Simulation summary

crystal & space group & case & theory & remark & result \\
\hline
InP & F-43m & in uniaxial strain normal to (100), lateral lattice held & DFT (r2SCAN) & - & stored elastic energy at 18% elongation 220.3 meV atom⁻¹; stored elastic energy at 21% elongation 291.1 meV atom⁻¹; stored elastic energy at 24% elongation 368.6 meV atom⁻¹; stored elastic energy at 27% elongation 451.9 meV atom⁻¹; stored elastic energy at 30% elongation 539.7 meV atom⁻¹; stored elastic energy at 33% elongation 630.8 meV atom⁻¹ \\
MoSi2 & I4/mmm & C11b structure, in biaxial tension in (110), equal strains in the plane, free along its normal & DFT (r2SCAN) & - & strain energy at 0.8% biaxial strain 3.0 meV atom⁻¹; strain energy at 2% biaxial strain 17.8 meV atom⁻¹; strain energy at 4% biaxial strain 66.4 meV atom⁻¹; strain energy at 6% biaxial strain 139.7 meV atom⁻¹; strain energy at 8% biaxial strain 232.4 meV atom⁻¹ \\
Si & Fd-3m, cubic & uniaxial strain ⊥ (111), zero transverse strain & DFT (r2SCAN) & - & stored elastic energy at 18% elongation 306.1 meV atom⁻¹; stored elastic energy at 21% elongation 384.5 meV atom⁻¹ \\
SiO2 & P3121, trigonal & trigonal α-quartz lattice, 1D strain along the (10-10) plane normal, transverse lattice vectors frozen & DFT (r2SCAN) & - & stored elastic energy at 27% elongation 413.4 meV atom⁻¹; stored elastic energy at 30% elongation 520.2 meV atom⁻¹; stored elastic energy at 33% elongation 636.2 meV atom⁻¹; stored elastic energy at 36% elongation 759.9 meV atom⁻¹; stored elastic energy at 36.8% elongation 791.7 meV atom⁻¹ \\
TiN & Fm-3m, cubic & stretched equally in all directions within (110), thickness unconstrained & DFT (r2SCAN) & run without spin, though a magnetic state lies lower at the highest stress & strain energy at 0.8% biaxial strain 2.4 meV atom⁻¹; strain energy at 2% biaxial strain 14.5 meV atom⁻¹; strain energy at 4% biaxial strain 54.8 meV atom⁻¹; strain energy at 6% biaxial strain 117.5 meV atom⁻¹; strain energy at 8% biaxial strain 200.2 meV atom⁻¹ \\
Mo & Im-3m, cubic & [210] tensile deformation with full transverse and shear relaxation & DFT (r2SCAN) & - & stored elastic energy at 13.4% elongation 216.4 meV atom⁻¹; stored elastic energy at 15% elongation 256.6 meV atom⁻¹; stored elastic energy at 17.5% elongation 314.0 meV atom⁻¹ \\
BaTiO3 & P4mm, tetragonal & tetragonal perovskite structure, in tension along [110], other stresses relaxed & DFT (r2SCAN) & in r2SCAN the structure is unstable, or nearly so, even before it's strained & stored elastic energy at 1% elongation 1.1 meV atom⁻¹; stored elastic energy at 2.5% elongation 6.7 meV atom⁻¹; stored elastic energy at 5% elongation 25.7 meV atom⁻¹; stored elastic energy at 7.5% elongation 55.7 meV atom⁻¹; stored elastic energy at 10% elongation 95.4 meV atom⁻¹; stored elastic energy at 12.5% elongation 143.9 meV atom⁻¹ \\
TiSi2 & Fddd, orthorhombic & C54 structure, axes b < a < c, in compression along [010], other stresses relaxed & DFT (r2SCAN) & past the first instability in r2SCAN & strain energy at 14% compressive strain 352.2 meV atom⁻¹; strain energy at 14.6% compressive strain 383.9 meV atom⁻¹; strain energy at 15.3% compressive strain 421.7 meV atom⁻¹; strain energy at 15.6% compressive strain 440.6 meV atom⁻¹; strain energy at 16% compressive strain 459.2 meV atom⁻¹ \\